Simulation summary

Within DD-RSH-CAM+SOC, Ag₂O₃ in #43 (uniaxial strain ε = +1.5% along [001]) is found to have a theoretical direct gap Eg,dir of 2.524 eV.
Within DFT-HSE06, Au₂Pd₃Mg in #164 is found to have a theoretical band-gap energy of 0.0 eV.